Simulation summary

vdW-DF-cx gives AuSe (Fmmm) an energy per unit area required to peel a layer from the bulk of 24.9 meV/Å^2.
r2SCAN+rVV10 gives BiLaOS2 (P4/nmm) an energy per unit area required to peel a layer from the bulk of 35.9 meV/Å^2 and an exfoliation energy per unit area without the van der Waals term of 19.3 meV/Å^2.
r2SCAN+rVV10 predicts that Bi2MgS4 (C2/m) has an energy per unit area required to peel a layer from the bulk of 30.0 meV/Å^2 and an exfoliation energy per unit area without the van der Waals term of 17.4 meV/Å^2.
r2SCAN+rVV10 predicts that ClHY (R-3m) has an energy per unit area required to peel a layer from the bulk of 13.7 meV/Å^2.
vdW-DF-cx predicts that LiS4Ti2 (P3m1) has an energy per unit area required to peel a layer from the bulk of 24.5 meV/Å^2.
optB86b-vdW gives I2OTh (R3m) an energy per unit area required to peel a layer from the bulk of 18.2 meV/Å^2.
r2SCAN+rVV10 predicts that CILa (C2/m) has an energy per unit area required to peel a layer from the bulk of 13.7 meV/Å^2.
r2SCAN+rVV10 predicts that ScTe4Zr (P2/m) has an energy per unit area required to peel a layer from the bulk of 22.7 meV/Å^2 and an exfoliation energy per unit area without the van der Waals term of 8.1 meV/Å^2.